DFT results

monoclinic ZrO2 (P21/c), Ru on Zr's site, charge -3, spin 1/2, about C1 symmetry, nucleus: Zr with 7 O at 2.12 to 2.30 Å and 1 Ru at 2.68 Å, 2.68 Å from the atom with the most spin by r²SCAN on HSE06 geometries (remark: not checked against measurements; this charge is never the stable one) → quadrupolar coupling constant of ⁹¹Zr 19.3 MHz